{"formula": "W2Se3S", "sg": "Cm", "case": "ultrathin sheet, 1 layer", "xc": "r2SCAN+D3(BJ)", "remark": "doubtful", "ionization energy [eV]": 5.59}
{"formula": "InCu3O2", "sg": "R-3m", "case": "(0001) surface, 13.0 Å film", "xc": "BLYP", "ionization energy [eV]": 4.14}
{"formula": "Ga6Te2SeS3", "case": "sheet", "xc": "r2SCAN", "remark": "doubtful", "ionization energy [eV]": 6.03}
{"formula": "B3 MgO", "case": "(110) surface, 8.2 Å film", "xc": "r2SCAN+D4", "ionization energy [eV]": 5.71, "experimental value": "MgO (Fm-3m): ionisation energy 6.7 eV (MIES)"}
{"formula": "Hf2SSe2Te", "sg": "Pm", "case": "sheet, 1 layer", "xc": "rev-vdW-DF2", "ionization energy [eV]": 5.05}
{"formula": "MgZn3S4", "sg": "P3m1", "case": "(11-20) surface, 9.6 Å film", "xc": "PBEsol", "ionization energy [eV]": 6.15}
{"formula": "tolbachite (CuCl2)", "sg": "C2/m", "case": "sheet, 2 layers", "xc": "r2SCAN+D3(BJ)", "ionization energy [eV]": 7.13}
{"formula": "BiSbTe3", "sg": "P21/m", "case": "ultrathin sheet, 2 layers", "xc": "PBE+D3", "ionization energy [eV]": 4.86}